First-principles data

AlAu2LaSn [P4/nmm] / DFT-r2SCAN / principal EFG component V_zz at the La site 3.95 ×10²¹ V/m² / electric field gradient asymmetry η at the lanthanum nucleus 0.00 / abs(C_Q) for La 19.7 MHz / highest zero-field quadrupole resonance frequency of the La nuclei 4.22 MHz / principal EFG component V_zz at the Al site -0.79 ×10²¹ V/m² / electric field gradient asymmetry η at the aluminum nucleus 0.00
SbSn2Zr8 [C2/m], 121Sb Mössbauer spectrum / DFT-r2SCAN / Sb isomer shift relative to InSb 2.59 mm/s / electric quadrupole interaction parameter eQV_zz for antimony 2.31 mm/s / principal EFG component V_zz at the Sb site -5.26 ×10²¹ V/m² / electric field gradient asymmetry η at the antimony nucleus 0.72
Ag2Cl6CsSb [R3] / r2SCAN+rVV10 / closest Sb–Cl contact distance 2.57 angstrom / closest Ag–Cl contact distance 2.62 angstrom / closest Cs–Cl contact distance 3.35 angstrom
InNa3O8P2 [C2/m] / DFT-HSE06 / calculated bandgap energy 5.4 eV